Calculated properties

Crystal	Space group	Theory	Intensity reflection coefficient at 450 nm [%]	Intensity reflection coefficient at 550 nm [%]	Intensity reflection coefficient at 633 nm [%]	Intensity reflection coefficient at 650 nm [%]
tetragonal In2Pd3Sc	P4/mmm, no. 123	r2SCAN meta-GGA	41	50	53	54
cubic Ga2RuLi	Fm-3m, no. 225	r2SCAN meta-GGA	58	60	62	62
hexagonal AlPuSiH	P-6m2, no. 187	r2SCAN meta-GGA	48	46	43	44
Ca3Au2Ge	Cmmm	r2SCAN meta-GGA	47	60	64	67
SrNbO3	P4/mbm	r2SCAN meta-GGA	4	20	81	83
orthorhombic AuHf2B2	Cmmm, no. 65	r2SCAN meta-GGA	35	36	44	46
hexagonal AuScSi	P-6m2, no. 187	r2SCAN meta-GGA	53	51	51	51
Mg5Rh4Cu	P4/mmm	r2SCAN meta-GGA	58	61	63	64
rhombohedral Cu9MgSb2	R-3m, no. 166	r2SCAN meta-GGA	66	69	73	74
tetragonal Y2CaO2	I4/mmm, no. 139	r2SCAN+rVV10	10	48	51	51
orthorhombic AlGaZn	Amm2, no. 38	r2SCAN meta-GGA	86	85	82	82
rhombohedral Pt2Nd3	R-3, no. 148	r2SCAN meta-GGA	45	55	60	60
tetragonal GaIn2Pd2Ba	P4/mmm, no. 123	r2SCAN meta-GGA	52	60	59	58
orthorhombic Fe5MnTi6	Cmmm, no. 65	r2SCAN meta-GGA	62	60	60	59
SrRuIr2Ga4	R-3m	r2SCAN meta-GGA	48	48	50	51
rhombohedral Rh7Sr3Si2	R-3m, no. 166	r2SCAN meta-GGA	50	60	64	65
hexagonal AlZr6Sb2	P-62m, no. 189	r2SCAN meta-GGA	45	46	60	60
monoclinic Au5Sb	C2/m, no. 12	r2SCAN meta-GGA	62	69	71	71
cubic AlAgLi2	F-43m, no. 216	r2SCAN meta-GGA	67	90	92	93
orthorhombic Pt2PdB	Pnma, no. 62	r2SCAN meta-GGA	51	55	59	60
Ba2PdCuAl4	Amm2	r2SCAN meta-GGA	43	43	45	47
monoclinic SnTiSe4	P2/m, no. 10	r2SCAN+rVV10	28	28	37	37
rhombohedral Ga12Zn6Au	R-3, no. 148	r2SCAN meta-GGA	79	80	80	80
rhombohedral InRh8Y3	R3m, no. 160	r2SCAN meta-GGA	58	67	70	70
orthorhombic ZnNi3La3	Cmcm, no. 63	r2SCAN meta-GGA	58	57	56	57
orthorhombic Sn4Zn4La3	Immm, no. 71	r2SCAN meta-GGA	52	51	50	50
NbN	Fm-3m	r2SCAN meta-GGA	87	89	90	91
rhombohedral Cu3Pt3Ti2	R32, no. 155	r2SCAN meta-GGA	52	51	53	54
rhombohedral Cu4EuAs2	R-3m, no. 166	r2SCAN meta-GGA	43	46	45	45
monoclinic InAu2Ag3	C2/c, no. 15	r2SCAN meta-GGA	61	66	73	75
cubic Ga2V3N	P4132, no. 213	r2SCAN meta-GGA	44	50	52	52
orthorhombic Al3PtSr	Pnma, no. 62	r2SCAN meta-GGA	47	49	50	51